Simulation summary

LiCuIn2S4 [I-4] by GGA-PBE -> volume 22.5 Å³ per atom
ordered CuIn<sub>0.5</sub>Ga<sub>0.5</sub>O<sub>2</sub> [P-3m1], +2.4% axial strain in the [1-100] direction by MACE-MPA-0 (machine-learned potential) -> volume 13.1 Å³ per atom